{"compound": "the reaction Rh(acac)(CO)2* → Rh(acac)(CO)* + CO* on Rh(211) precovered with 7.3 CO per nm²", "system": "1.78 nm² cell, acac: acetylacetonate", "method": "rev-vdW-DF2", "Rh-C bond length in the transition state (breaking bond) [Å]": 2.63, "magnitude of the TS imaginary frequency with the slab atoms held fixed [cm-1]": 79, "net adsorbate charge at the transition state from Bader analysis [e]": -0.07, "zero-point energy correction to the forward activation energy [eV]": -0.01}